First-principles data

Ta2Mo2CoIrRh2 (Pmmm, no. 47), superlattice with 1/1 periodicity by DFT (r2SCAN) -> mean interatomic distance between cobalt and its 12 nearest neighbouring atoms 2.730 Å